formula	functional	remark	result
Hf(0001) (P6_3/mmc)/BiOI(001) (P4/nmm)	r²SCAN+rVV10	this method failed a lab check: work of separation	work of separation 0.88 J/m²
TiN on GaSb(110)	r²SCAN	-	interface energy 1.59 J/m²
MoO3(100) (Pnma)/Cu2SiSe3(010) (Cc)	r²SCAN+rVV10	-	work of separation 0.60 J/m²; shortest distance across 1.67 Å; interface dipole 1.46 eV
Cr(110) on Y2SiO5(001) (X2 oxyorthosilicate structure)	r²SCAN+rVV10 with HSE06 band edges	-	electron barrier 2.60 eV
Bi2S3(100) (Pnma)/BaSrTi2O6(100) (I4mm) [perovskite (110)] stack	r²SCAN+rVV10 with HSE06 band edges	-	valence offset (film less substrate) 1.19 eV
KPrO2(0001) (R-3m)/La2O2Te(101) (I4/mmm) stack	r²SCAN+rVV10 with HSE06 band edges	4f levels left out	valence offset (film less substrate) -2.44 eV; conduction offset (film less substrate) -0.04 eV
Ta3Y on amorphous ZrO2	r²SCAN	a learned potential made the glass	work function of the parted electrode 3.034 eV; unrelaxed work of separation 3.869 J/m²
crystalline OsV on an a-Al2O3 substrate, interfacial oxygen 7 nm⁻²	r²SCAN	a learned potential made the glass	work function of the parted electrode 4.937 eV; unrelaxed work of separation 1.918 J/m²
largely disordered Au3Zr on an a-ZrO2 substrate, interfacial oxygen 2 nm⁻²	r²SCAN	a learned potential made the glass; this method failed its lab check	effective work function 4.074 eV
a-Y0.6Mg0.4O1.3–4H-SiC interface	r²SCAN with hybrid band edges	a learned potential made the glass	hole barrier 2.368 eV
TaSi2 on Si(110), with segregated Se	r²SCAN with HSE06 band edges	this method failed its lab check	electron barrier 0.24 eV; hole barrier 0.88 eV
Ir(001) on La2SiO5(100) (X1 oxyorthosilicate structure)	r²SCAN+rVV10	-	spacing 2.32 Å